DFT results

formula; space group; system; method; remark; result
isolated neutral Zn–Ir diatomic system; -; classical trajectories on the repulsive branch of the lowest potential curve found, at the stated c.m. energy; scalar-relativistic MP2; "not checked against measurements; less sure, as one determinant describes the pair poorly"; MTCS at 100 eV 4.44 Å²
rock-salt SnP; Fm-3m; -; HSE06 hybrid DFT; not checked against measurements; product of bulk resistivity and electron mean free path, ρ₀λ, for constant mean free path 9.20 ×10⁻¹⁶ Ω m²
reactant complex of the gas-phase abstraction Pt(CH3)3Cp + OH → Pt(CH2)(CH3)2Cp + H2O; -; total electron spin 1/2; PW6B95-D3(BJ)//ωB97X-D3(BJ); not checked against measurements; relative enthalpy at 298 K (vs. separated reactants) -18.8 kJ/mol
protolytic equilibrium [MoOCl(OH)2(H2O)2] ⇌ [MoOCl(OH)3(H2O)]⁻ + H⁺ in aqueous medium; -; -; r2SCAN-D4/SMD//B3LYP-D4 with 12 explicit outer waters; "the same calculation in ωB97M-V/SMD missed its lab check; the method's mean absolute error on like measurements is 2.6 log units"; pKa (25 °C) 3.0
dimerized Si(100) (2×1) with a monolayer of H, one on each dimer atom; -; "surface Si atom (bonded to H and 3 Si, and to Ru of the adsorbate; 0.2 Å below the adsorbate-free surface's top heavy atom) beside the adsorbed product of the step Si-H* + Ru(EtCp)(dmpd) → Si-Ru(EtCp)* + Hdmpd (dmpd = 2,4-dimethylpentadienyl), at a coverage of 0.85/nm²"; r2SCAN+rVV10; the product may have lower forms; "internuclear distance of the silicon-hydrogen bond 1.71 Å; d_min(Si–Si) 2.33 Å; largest bond length d(Si–Si) 2.34 Å; r(Si_surf–Ru_ads) 2.50 Å"
scandium-doped AlN, hexagonal BN-like polymorph with planarity enforced, 41.7% cation-site doping; -; epitaxial constraint: wurtzite-phase (0001), biaxial strain 0%, single quasirandom configuration, Al28Sc20N48; r2SCAN+rVV10; -; "Q_Bader(Al), mean 2.51 e; Q_Bader(Sc), mean 1.85 e; Q_Bader(N), mean -2.24 e"
amorphous In-Ga-Zn oxide (In:Ga:Zn = 4:1:1); -; "O atom (bonded to 4 In; 2.75 Å from the defect) at an O vacancy holding one H (charge +1; as H on metal; the missing O was bonded to 3 In and 1 Ga; nearest metals In at 2.1 Å, Ga at 2.2 Å, In at 2.3 Å, In at 2.7 Å and Zn at 3.0 Å)"; LAK on r2SCAN geometries; "such values missed their lab check; a learned potential made the glass"; oxygen-17 quadrupolar coupling C_Q 2.95 MHz
Zn/Mo co-doped tetragonal ZrO2 (P42/nmc) with 3.12% Zn and 3.12% Mo on the cation sites; -; fully relaxed Zr30ZnMoO64 supercell, one special quasi-random structure; r2SCAN meta-GGA; not checked against measurements; calculated bandgap energy (counting any defect levels) 2.57 eV
gas-phase dissociative ionization e⁻ + Te(OMe) → Te⁺ + OCH3 + 2 e⁻; -; -; ωB97M-V//ωB97X-D3(BJ); not checked against measurements; thermochemical threshold Eth(0 K) 11.06 eV
aqueous conversion of C6H6O7²⁻ (singlet, closed by a hydrogen bond from an acidic OH to another of its oxygens, protonated at alcohol O and carboxyl O) to C6H6O7²⁻ (singlet, protonated at alcohol O and carboxyl O); -; ligand, in any protonation state: citrate; ωB97M-V/SMD//B3LYP-D4 with no outer waters; not checked against measurements; change in standard Gibbs free energy at 25 °C 19.9 kJ/mol
In-Ga-Zn oxide (amorphous, 1:1:2 metal atomic ratio); -; "Ga atom (neighbours O at 1.82, 1.85 and 1.89 Å; H at 1.56 Å; nearest metal Ga at 2.97 Å; 1.56 Å from the defect) at interstitial H (charge -1; as H on metal; nearest metals Ga at 1.6 Å, Zn at 2.1 Å, Ga at 2.6 Å, Zn at 2.7 Å and Ga at 3.1 Å)"; r2SCAN ΔSCF; "not checked against measurements; a learned potential made the glass; usually not the lowest form at this charge; without the cell's charged background, about 0.2 eV higher per unit of positive charge"; Ga 2p XPS binding energy shift vs. the mean over Ga atoms in the defect-free film -0.22 eV
Al2SiO5 in the amorphous state; -; reaction Si-O + H2O → Si-OH + H-O of one molecule with one Si-O bond, single site picked for low TS energy, d(Si–O) = 1.57 Å, attacked Si coordination 4 O, leaving O coordination 1 Si + 1 Al, ∠Si–O–Al = 147°; r2SCAN+rVV10; "barely checked against measurements; a learned potential made the glass; other bonds change too; probably about 0.2 eV too low, to judge by coupled cluster on molecules; the search is unsure in glasses with a metal; includes the molecule's move from another atom, where it may react more easily; the attacked bond doesn't fully break"; activation energy relative to the molecule's lowest-energy state next to the bond 0.67 eV
a bilayer of MoSSe (S-Mo-Se from the bottom) on WSe2 in AbA BaB stacking; -; sites lettered from the bottom, anions in capitals, strained to a common lattice; HSE06 on r2SCAN+rVV10 geometries; not checked against measurements; calculated bandgap energy 0.94 eV
clean NiAl(110) surface; -; "surface Al atom (bonded to 6 Ni and 2 Al, and to O of the adsorbate; 0.2 Å above the adsorbate-free surface's top heavy atom) beside intact adsorbed MeOH, at a coverage of 1.08/nm²"; RPBE ΔSCF on r2SCAN+rVV10 geometries; "its lab check passed, but had no case like this; its calibration, in a metal, may not carry over"; Al 2p3/2 core-electron binding energy (CEBE) from EF on a scale anchored to one measured line 72.88 eV
Pbcn ZrO2 (001) slab in vacuum (8 cation layers); -; orientation given in the axes of a 5.0 × 5.6 × 5.2 Å cell, both faces clean; r2SCAN+rVV10; "not checked against measurements; the Pbcn crystal isn't quite a minimum; the film left that phase as it relaxed, and what it became depends on the search; the k-mesh can miss a band edge"; "IP (average of both sides) 7.68 eV; χ (mean of both faces) 3.69 eV; calculated bandgap energy (counting any surface states) 3.99 eV"
monoclinic ZrO2 of space group P21/c with a cation-site Ce fraction of 6.25%, dopants filling adjacent cation planes in sequence normal to the polar phase's b axis; -; Zr30Ce2O64 supercell, cell shape and volume relaxed to zero stress; HSE06 hybrid DFT; not checked against measurements; calculated bandgap energy (counting any defect levels) 4.22 eV
low-density amorphous InGaZnO4 (5.53 g/cm³); -; "O atom (neighbours Ga at 1.87 Å (which has 4 O), Zn at 1.89 Å (4 O), In at 2.06 Å (5 O); 3.23 Å from the defect) at an O vacancy (charge 0; the missing O was bonded to 1 Ga and 3 Zn; nearest metals Zn at 1.7 Å, Ga at 1.8 Å, Zn at 2.2 Å, Zn at 3.3 Å and Zn at 3.5 Å)"; r2SCAN meta-GGA; "such values missed their lab check; a learned potential made the glass"; "oxygen-17 quadrupolar coupling C_Q 3.67 MHz; quadrupolar asymmetry parameter ηQ 0.29"
a shorted capacitor of tetragonal (P4mm) PbTiO3 (001) between Rh(001) electrodes; -; 17 cation planes thick, ending in PbO, fcc Rh strained to fit the film, abrupt single-domain model, planes counted from the interface that the polarization points away from; r2SCAN+rVV10; not checked against measurements; "cation–anion polar displacement along the film normal in cation plane 13 0.47 Å; cation–anion polar displacement along the film normal in cation plane 14 0.34 Å; cation–anion polar displacement along the film normal in cation plane 15 0.47 Å; cation–anion polar displacement along the film normal in cation plane 16 0.34 Å; cation–anion polar displacement along the film normal in cation plane 17 0.47 Å"
W5Si3; I4/mcm, no. 140; native silicon interstitial, most stable open-site configuration found, dumbbells excluded; RPBE + dilute-defect thermodynamics with r2SCAN vibrations; not checked against measurements; "log10 ceq (per lattice site) at 400 °C, stoichiometric composition -33.9; log10 of the equilibrium defect concentration per lattice site at 400 °C with 0.2 at.% excess Si -31.8; log10 of the equilibrium defect concentration per lattice site at 400 °C with 0.2 at.% excess W -34.7"
W; Im-3m, no. 229; interstitial sulfur (S_i) diffusion, S2 atmosphere at 1 bar, treated as a dilute solid solution with no compound precipitation; r2SCAN+rVV10 + harmonic transition-state theory on rescaled r2SCAN geometries and vibrations; "not checked against measurements; the barrier differs much at the rougher settings that chose the path"; "log10 P (permeability in atoms/m/s, T = 100 °C) -59.5; log10 P (permeability in atoms/m/s, T = 400 °C) -25.5; log10 P (permeability in atoms/m/s, T = 800 °C) -9.6"
Rh; Fm-3m, no. 225; substitutional Cr on the Rh site at the 1/2⟨110⟩ edge dislocation, slip vector 1/2⟨110⟩ on (111), line sense along ⟨112⟩, one defect per 9.3 Å of dislocation length; r2SCAN on PBEsol geometries; this method missed its lab check in other metals; segregation energy to the dislocation, sign chosen so that positive means attraction 0.11 eV
monoclinic HfO2; -; ruthenium dopant on a hafnium site, charge +1, spin 3/2, about C1 symmetry, nucleus: O with 1 Ru at 1.92 Å and 2 Hf at 2.21 to 2.23 Å, 1.92 Å from the atom with the most spin; r2SCAN on HSE06 geometries; in a test radical the isotropic part was over 25% off the all-electron value; "¹⁷O Fermi contact term -8.97 MHz; ¹⁷O anisotropic HFCC A_aniso (A∥ = A_iso + 2A_aniso) -6.38 MHz"
beta-Si3N4; -; antimony dopant on a nitrogen site, charge -1, spin 1/2, on the N site with 3 Si at a mean 1.74 Å, about Cs symmetry, nucleus: Si with 4 N at 1.73 to 1.74 Å, 4.59 Å from the atom with the most spin; PBEsol on HSE06 geometries; "this charge is never the stable one; the isotropic part lacks core polarization"; "isotropic hyperfine constant a(²⁹Si) -62.1 MHz; ²⁹Si dipolar hyperfine coupling T (A∥ = a_iso + 2T) -3.32 MHz"
InAs (F-43m) with Se on 1.56% of the As sites (2.8×10²⁰ cm⁻³); -; periodic array of neutral dopants, at the undoped r2SCAN+rVV10 lattice, no spin-orbit coupling; r2SCAN meta-GGA; "the same calculation in HSE06 missed its lab check; the sampled k-points may miss some valleys"; "optical bandgap increase of the undoped host with as many excess electrons in a homogeneous neutralizing background 1.287 eV; optical mass of the pristine host at the same free-electron density with compensating jellium 0.233 mₑ; intraband plasma frequency of the pure host at equal electron doping with a homogeneous neutralizing background 1.28 eV"